DFT-r2SCAN predicts that calcite-type gallium orthoborate (600 K) has a lattice thermal conductivity within one 100 nm grain (a) of 6.7 W/(m K), a lattice thermal conductivity within one 100 nm grain (b) of 6.7 W/(m K) and a lattice thermal conductivity within one 100 nm grain (c) of 6.0 W/(m K).
DFT-r2SCAN gives Ba3ZnSb2O9 (space group P63/mmc) (at 300 K) a median free path (heat carriers) of 4.3 nm, a median speed (heat carriers) of 2.2 km/s and a median lifetime (heat carriers) of 2.5 ps.
HSE06+SOC predicts that CoAuS2 (space group R-3m) has a undoped carriers of each sign (600 K) of 8.8e+14 per cm³ and a undoped carriers of each sign (900 K) of 8.7e+16 per cm³.
DFT-r2SCAN predicts that LiSmP4O12 (space group C2/c) has a rms displacement along one axis at 0 K (Li) of 0.083 Å, a rms displacement along one axis at 0 K (Sm) of 0.032 Å, a rms displacement along one axis at 0 K (P) of 0.041 Å and a rms displacement along one axis at 0 K (O) of 0.059 Å.
r²SCAN+SOC gives AgSnAsTe3 (space group P21/m) (remark: The undoped crystal's own electrons and holes change the coefficient by 10 μV/K or more up to 10¹⁹ per cm³ at 600 K and up to 10²⁰ at 900 K, and the second set's often at heavier doping and lower temperature too. Those values, of which some even have their sign reversed, hang on the gap, and on giving electrons and holes the same relaxation time. r2SCAN usually makes a gap too narrow. HSE06 gives these bands a gap of 0.54 eV) a undoped Seebeck coefficient with scattering by density of states (300 K) of -66 μV/K, a undoped Seebeck coefficient with scattering by density of states (600 K) of -149 μV/K and a undoped Seebeck coefficient with scattering by density of states (900 K) of -135 μV/K.
Experiment gives InAsO4 (phase not stated) a formation enthalpy of -233.8 kcal/mol, or -1.69 eV/atom (298 K). DFT-r2SCAN predicts that InAsO4 (space group Pnma) has a formation energy of -1.6 eV/atom.
r²SCAN+SOC gives AuBS2 (space group C2/c) a undoped conductivity over relaxation time (900 K) of 0.00084 ×10¹⁸ per Ω m s.
HSE06+SOC gives electrons in K2TiSi6O15 (space group P-1) (remark: The electrons are so heavy that they may hop rather than move in bands, which the calculation assumes) a Seebeck coefficient at 900 K (doping 1e+18 per cm³) of -821 μV/K, a Seebeck coefficient at 900 K (doping 1e+19 per cm³) of -623 μV/K, a Seebeck coefficient at 900 K (doping 1e+20 per cm³) of -424 μV/K and a Seebeck coefficient at 900 K (doping 1e+21 per cm³) of -224 μV/K.